Computed values

- tetragonal SrAg4In8 [I4/mmm, No. 139]: r²SCAN formation energy from the elements -0.17 eV atom⁻¹